HISS gives Si on Al's site near the interface of amorphous Al2O3 on amorphous SiO2 (4.9 Å into the amorphous Al2O3 from interface 2, at a site bonded to 5 O) (remark: one site in one model; shallow levels aren't counted; includes a wider rearrangement of the stack) a stable charge with the Fermi level at the VBM of amorphous Al2O3 of 3 e and a stable charge with the Fermi level at the CBM of amorphous Al2O3 of -1 e.